DFT results

Compound	Space group	Case	Method	Remark	γ_surf [J m⁻²]
ordered Hf0.5Ti0.5Si2	Amm2, #38	(010) surface plane, 5.4 Å film	LDA	doubtful: it includes the strain energy of another functional's geometry	2.45
PdAg2	Immm	(001) surface, 8.6 Å film	PBEsol	doubtful: it includes the strain energy of another functional's geometry	1.29